Computed values

We ran rev-vdW-DF2 on the band of the Si-O stretch of OH bonded to Si (mixed with the motion of the slab's own bonds; bend of OH bonded to Si; 2 modes per cell) at the reacting site before the step O-SiMe3* + ZnEt2 → O-ZnEt* + SiMe3Et (earlier: SiMe3(NMe2) binds at O-H and loses NMe2 as HNMe2) on OH-terminated α-cristobalite SiO2(101) with 4.9 single Si-OH groups per nm² (supercell cross-section 1.6 nm²) (remark: such values missed their lab check in r2SCAN+rVV10) and found that its ω_harm (intensity-weighted mean) is 948 cm⁻¹.